* Tl2CsBS3 (P21/m): r2SCAN+rVV10 formation energy from the elements -0.79 eV atom⁻¹
* MgSn(SO4)3 (R3), no spin: r2SCANh V/N 13.3 Å³ per atom
* CaCu2Ga3 (P6/mmm): r2SCAN compression modulus 87 GPa
* La5Sb4S (I4/m): r2SCAN+rVV10 ρ 6.12 g/cm³, decomposition energy (negative if stable) 22 meV atom⁻¹, cohesive energy (E_coh) 5.23 eV atom⁻¹, electronic density of states at the Fermi level N(E_F) 0.26 per eV per atom
* Ni4Hf4Si7 (I4/mmm): r2SCAN shear elastic modulus 111 GPa, Young's modulus 277 GPa
* Cu3YS3 (R-3): r2SCAN compression modulus 84 GPa
* Cu6YSi2 (P4/mmm): r2SCAN compression modulus 136 GPa
* MgLu2Te4 (P2/m): HSE06 theoretical minimum direct energy gap 1.25 eV, theoretical band-gap energy (incl. SOC) 0.77 eV
* Ga2TeS2 (Cc): r2SCAN+rVV10 net spin moment 0.00 μ_B/atom
* kesterite SnBeCu2S4: an optimally tuned hybrid with spin-orbit coupling theoretical bandgap 1.84 eV
* MgHgSn2P4 (I-4): HSE06 theoretical minimum direct energy gap 1.36 eV, theoretical band-gap energy (incl. SOC) 1.33 eV
* Co4Gd3Ge4 (I-43m), (110) face: RPBE E_ad of O using RPBE -2.287 eV
* RuSi15C16 (I-43m): r2SCAN ρ 3.53 g/cm³, decomposition energy (negative if stable) 126 meV atom⁻¹, cohesive energy (E_coh) 6.37 eV atom⁻¹
* Sn2Zn2SbP3 (C2): r2SCAN compression modulus 65 GPa
* TiHf3O8 (P-1): DD-r2SCANH with spin-orbit coupling theoretical bandgap 5.14 eV
* YHf2N3 (P-3m1), dilute Rh solute: r2SCAN solution energy of Rh 2.33 eV, heat of solution of rhodium at its solubility limit 2.88 eV, Rh-induced volume change per dopant atom 4.7 Å³